cubic Y4Si3 (I-43d) (species: N2 O2) was studied in r2SCAN meta-GGA, where its energy released on N2 uptake equals 6.97 eV per molecule, its N2 mass uptake (step 1) equals 3.2 %, its energy released on O2 uptake equals 12.33 eV per molecule and its O2 mass uptake (step 1) equals 5.5 %.

Y5Ge4 (Cmce) (species: N2) was studied in r2SCAN meta-GGA, where its energy released on N2 uptake equals 5.38 eV per molecule and its N2 mass uptake (step 1) equals 1.9 %.